Computed values

- scandium antimonide Sc$_{5}$Sb$_{2}$ (Cmcm, #63): r2SCAN elastic tensor component C$_{11}$ 110 GPa, elastic tensor component C$_{12}$ 42.7 GPa, elastic tensor component C$_{13}$ 54.4 GPa, elastic tensor component C$_{22}$ 168 GPa, elastic tensor component C$_{23}$ 43.3 GPa, elastic tensor component C$_{33}$ 106 GPa